DFT results

P6_3/mmc Pm(0001) on a Pm-3m NdCd(111) substrate; r2SCAN+rVV10; ideal work of separation (W_sep): 2.01 J/m^2; d_min (film–substrate): 3.03 angstrom; contact potential Vc: -0.343 eV
Fm-3m BaF2(111) on a Fm-3m CaF2(111) substrate; r2SCAN+rVV10; ideal work of separation (W_sep): 0.457 J/m^2; d_min (film–substrate): 2.20 angstrom; interfacial dipole shift: -0.357 eV
Fm-3m NaCl(100) on a R3m KBrO3(11-20) substrate; r2SCAN+rVV10; ideal work of separation (W_sep): 0.259 J/m^2; d_min (film–substrate): 2.35 angstrom; interfacial dipole shift: 0.0703 eV
Pm-3m CsCl(110) on F-43m InP(110); r2SCAN+rVV10; ideal work of separation (W_sep): 0.369 J/m^2; d_min (film–substrate): 3.08 angstrom; interfacial dipole shift: -1.99 eV
Fm-3m Li2S(110) on a Fd-3m Ge(110) substrate, coincidence cell 3; r2SCAN+rVV10; ideal work of separation (W_sep): 0.893 J/m^2; d_min (film–substrate): 2.45 angstrom; interfacial dipole shift: -1.65 eV
Pm-3m LaB6(111) on a Pm-3m MgPd(111) substrate; r2SCAN+rVV10; ideal work of separation (W_sep): 2.01 J/m^2; d_min (film–substrate): 2.16 angstrom; contact potential Vc: -0.587 eV
P4_2/mnm RuO2(110) on a P4/mbm Mo3B2(100) substrate; r2SCAN+rVV10; ideal work of separation (W_sep): 4.21 J/m^2; d_min (film–substrate): 1.37 angstrom; contact potential Vc: 0.989 eV
F-43m InAs(110) on a Fm-3m PbS(110) substrate, coincidence cell 3; r2SCAN+rVV10; ideal work of separation (W_sep): 0.952 J/m^2; d_min (film–substrate): 2.57 angstrom; interfacial dipole shift: 0.641 eV
Pmn2_1 Te2SO7(010) on a P6_3mc CdSe(10-10) substrate; r2SCAN+rVV10; ideal work of separation (W_sep): 0.129 J/m^2; d_min (film–substrate): 3.15 angstrom; interfacial dipole shift: -0.199 eV
Fm-3m Ir(100) on a P4_2/n Zr3Ge(100) substrate; r2SCAN+rVV10; ideal work of separation (W_sep): 5.55 J/m^2; d_min (film–substrate): 2.46 angstrom; contact potential Vc: 2.12 eV
I4_1/amd TiO2(112) on a F-43m GaAs(110) substrate; r2SCAN+rVV10; ideal work of separation (W_sep): 0.479 J/m^2; d_min (film–substrate): 1.86 angstrom; interfacial dipole shift: 0.147 eV
P6_3/mmc GaS(0001) on a C2/m AlNbO4(110) substrate, coincidence cell 2; r2SCAN+rVV10; ideal work of separation (W_sep): 0.355 J/m^2; d_min (film–substrate): 2.79 angstrom; interfacial dipole shift: -0.340 eV